Calculated properties

formula  theory  minimum adatom–Au distance in the ground-state adsorption geometry [angstrom]  perpendicular height over the clean surface's highest atom, in the most favorable site [angstrom]  Bader charge at the preferred adsorption site [e]  abs(ms) of the adatom from Hirshfeld partitioning, lowest-energy adsorption site [μ_B]  energy of the hcp hollow relative to the fcc hollow [eV]
one Ni atom adsorbed on the Au(111) slab with an applied equibiaxial tensile strain of 1.5%  r²SCAN+rVV10  2.46  1.65  0.40  1.11  0.046